Relaxed structures from a DFT study of the aqueous cleavage of the Al-P bond of AlCl2(H2O)-PH2 (a cluster model of AlP) by acid hydrolysis with H3O⁺; 3 further explicit waters, hydrolysis

They can include metastable forms and fragments. Learned potentials proposed many of the starting structures.

The reactants' complex (1 Al, 2 Cl, 13 H, 5 O and 1 P atoms, charge +1, singlet), relaxed in B3LYP-D4 in a continuum of water:
22
pbc="F F F"
O 1.474 -0.171 0.875
Al 0.446 0.417 2.295
Cl -0.008 -1.396 3.39
Cl 1.784 1.692 3.428
P -1.479 1.436 1.421
O 0.754 -2.394 -0.382
O -2.517 0.007 -1.401
O -0.181 -0.635 -2.116
O 1.38 1.338 -1.307
H 1.548 0.455 0.095
H 1.261 -1.068 0.478
H -0.913 2.716 1.179
H -2.091 1.781 2.655
H 0.093 -2.937 0.08
H 0.138 -1.379 -1.516
H 1.439 -3.012 -0.688
H -3.088 -0.764 -1.246
H -2.404 0.43 -0.516
H -1.159 -0.396 -1.829
H 0.398 0.16 -1.898
H 0.942 2.196 -1.177
H 2.184 1.525 -1.82

The products' complex (1 Al, 2 Cl, 13 H, 5 O and 1 P atoms, charge +1, singlet), relaxed in B3LYP-D4 in a continuum of water:
22
pbc="F F F"
O -1.496 1.13 0.464
Al -0.173 0.211 -0.644
Cl 1.371 -1.057 -1.716
Cl 0.543 2.235 -1.376
P 4.115 0.262 0.304
O -3.084 -0.734 1.53
O -1.466 0.18 -2.127
O -1.068 -1.426 -0.077
O 0.925 0.193 0.958
H -2.213 0.607 0.911
H -1.888 1.948 0.119
H 5.235 0.756 1.019
H 4.385 0.947 -0.906
H -3.075 -0.879 2.49
H -4.002 -0.877 1.247
H 1.913 0.221 0.856
H -1.825 -0.678 -2.414
H -1.256 0.686 -2.93
H -0.518 -2.196 0.141
H -1.82 -1.386 0.571
H 4.703 -0.969 -0.078
H 0.694 0.826 1.659

An intermediate (1 Al, 2 Cl, 13 H, 5 O and 1 P atoms, charge +1, singlet), relaxed in B3LYP-D4 in a continuum of water:
22
pbc="F F F"
O -0.535 1.12 1.337
Al 0.407 1.144 -0.342
Cl 2.147 2.368 0.458
Cl -0.853 2.865 -1.12
P 1.641 1.098 -2.568
O -0.861 -0.113 -1.154
O 1.342 -0.474 0.179
O -1.512 -1.062 2.521
O -0.553 -2.299 0.306
H -0.898 0.289 1.764
H -1.172 1.833 1.502
H 2.836 0.355 -2.66
H 2.091 2.35 -3.025
H 0.974 0.633 -3.721
H -1.75 0.226 -1.347
H -0.594 -3.256 0.155
H 0.81 -1.308 0.315
H 1.995 -0.403 0.895
H -2.466 -1.005 2.697
H -1.103 -1.242 3.383
H -0.993 -2.105 1.167
H -0.952 -1.014 -0.742
